| compound | space group | system | functional | remark | relative energy vs. the C2/m ordering with 33% heteroatomic pairs [meV per atom] |
|---|---|---|---|---|---|
| HfMo2N3 | Cm | - | WC | doubtful: it includes the strain energy of another functional's geometry | -30.42 |
| HfZrS4 | P-1 | - | r²SCAN+D3(BJ) | - | 0.224 |
| WMo2N3 | C2/m | C2/m-ordered, unlike-pair fraction 50% | optB88-vdW | doubtful: it includes the strain energy of another functional's geometry | -0.367 |
| Hf8C3N3 | C2/m | C2/m-ordered, unlike-pair fraction 67% | SevenNet-0 (machine-learned potential) | - | -17.21 |